Simulation summary

* ZrTaCr₂O₈ (space group #65), neutral Cr monovacancy, 24-atom cell: r2SCAN average outward breathing displacement of the defect's nearest neighbours 0.256 Å, maximum displacement of a host atom from its unrelaxed position 0.446 Å
* EuHg3 (space group P63/mmc): PBEsol (remark: not the ground state) atomic volume 24.4 A^3/atom
* RuPt₂Ni₂Al₅ (space group #99): PBEsol B_0 192 GPa
* BaPd₂Sb₂ (space group #129), (1 0 0) surface, 7.1 Å film: HSE06 electronic density of states near the Fermi level (within about 0.2 eV) 0.501 states/eV per atom